Simulation summary

Compound; Space group; Case; Functional; Remark; Result; expt.
Ti4Pt3NiGe4; Amm2; Sb substituting for Ge (next to 4 Pt), 1 in 8; DFT-HSE06; doubtful: it includes the strain energy of another functional's geometry; substitution energy 0.88 eV; -
MnTeMoO6; P21212; -; rVV10; not the ground state; largest spin moment on one atom 4.227 μB; -
Ti3Ga; -; (111) film, about 9 Å thick; DFT-PBEsol; -; "lattice constant a 5.617 Å; mean distance to the nearest neighbour 2.734 Å; height between the outermost atoms 6.997 Å"; -
Al4CoNiRu2; P4/mmm; -; DFT-r2SCAN; -; "lattice constant a 4.122 Å; lattice constant c 5.831 Å"; -
GePtYb(010); Pnma; 6.5 Å thick layer; SCAN+rVV10; doubtful: it includes the strain energy of another functional's geometry; surface energy 1.56 J/m²; -
RhSbZn; F-43m; silicon at the antimony position, substituted fraction x = 1/8; DFT-r2SCAN; -; substitution energy 0.18 eV; -
InMgPt(100); I4mm; 5.2 Å thick layer; DFT-PBEsol; -; surface energy 1.34 J/m²; -
Al5As2P2Sb(010); Cm; 6.0 Å thick layer; HSE12s; -; computed smallest direct gap 0.918 eV; -
NdAl3B4O12; R32; neutral B-on-Al antisite, 40-atom cell; DFT-HSE06; doubtful; "computed widest gap near the Fermi level 4.867 eV; computed gap between filled and empty levels 4.867 eV"; -
Au2Cu3InSn6; P-3m1; -; r2SCAN+SOC; -; computed band gap 0.00 eV; -
CaCu4Mg2; -; (100) surface slab, film thickness ~8 Å, plane indexed on the ordered lattice, Ni replacing the outermost Cu atoms; DFT-PBEsol; -; "mean distance to the nearest neighbour 2.512 Å; height between the outermost atoms 6.785 Å; distance from a replaced site to the nearest atom of the rest of the film 2.357 Å"; -
monoclinic Ge2In2O7; -; tellurium at the germanium position, substituted fraction x = 1/6; DFT-r2SCAN; -; "computed widest gap near the Fermi level 1.903 eV; computed gap between filled and empty levels 1.903 eV"; undoped Ge2In2O7 (C2/m): band gap = 4.43 eV
CoNi2Sn4; R-3m; zinc at the nickel position, substituted fraction x = 1/8; DFT-HSE06; -; substitution energy 0.79 eV; -
AgAs2AuCa2; P-6m2; -; DFT-HSE06; -; density of states within about 0.2 eV of the Fermi level 0.016 states/eV per atom; -
Cd3Ge2HgTe8; C2; -; DFT-PBEsol; -; mean electron effective mass 0.12 electron masses; -
1T-Se2Sn; -; molybdenum at the tin position, substituted fraction x = 1/9; DFT (LDA); -; computed gap between filled and empty levels 0.000 eV; -
CuZnBi; Cmcm; sheet, 2 layers; DFT (LDA); -; computed band gap 0.00 eV; -
AsIn5P2Sb2(100); Imm2; 6.5 Å thick layer; PET-OMat-S (machine-learned potential); -; surface energy 0.44 J/m²; -
PdCuSn; I4/mmm; (001) surface, 6.8 Å film; DFT-r2SCAN; doubtful; work function 4.58 eV; -
Al2As4Ba2Mg(010); C2/m; 4.0 Å thick layer; DFT-HSE06; -; computed band gap 1.87 eV; -
Bi2Ge3O9; P63/m; Ta substituting for Ge, 1 in 6; HSE06+D3(BJ); -; "computed widest gap near the Fermi level 4.151 eV; computed gap between filled and empty levels 0.000 eV"; -
Au4Nb; R-3m; -; MACE-MPA-0 (machine-learned potential); -; volume 18.0 Å³ per atom; -
Al5CoNi2Ru2(110); P4mm; 4.2 Å thick layer; DFT-r2SCAN; -; density of states within about 0.2 eV of the Fermi level 0.794 states/eV per atom; -
MgBeCd4Zn2Te8; Cm; -; DFT-HSE06; -; "mean distance from Mg to its 4 nearest neighbours 2.812 Å; mean distance from Be to its 4 nearest neighbours 2.540 Å"; -
BiIrTe; P213; -; DFT-HSE06; -; computed band gap 1.04 eV; -
AgBiCl6Li2; R3; neutral antisite bismuth on the lithium sublattice (site 2 of 2), calculated in a cell of 30 atoms; RS-DDH; -; "computed widest gap near the Fermi level 3.752 eV; computed gap between filled and empty levels 3.752 eV"; -
NaSnF2Br; P21/m; -; DFT-PBEsol; -; formation energy -2.06 eV per atom; -
CScSnZr(11-20); P63mc; 8.3 Å thick layer; DFT-r2SCAN; -; work function 3.30 eV; -
Ti4NbMo3Fe4; P2/m; -; DFT-r2SCAN; -; volume 14.6 Å³ per atom; -
YAu3Ga2; C2/m; (100) surface, 22.9 Å film; WC; -; density of states within about 0.2 eV of the Fermi level 0.376 states/eV per atom; -
CrO6Pd2; C2/m; 2D sheet, 2-layer slab; rVV10; -; largest spin moment on one atom 1.780 μB; -
AlCo5(10-10); P-62m; 14.9 Å thick layer; DFT-HSE06; doubtful: the cells may be in different spin or electronic states, so their differences needn't come from the stated change; net magnetic moment 1.51 μB per atom; -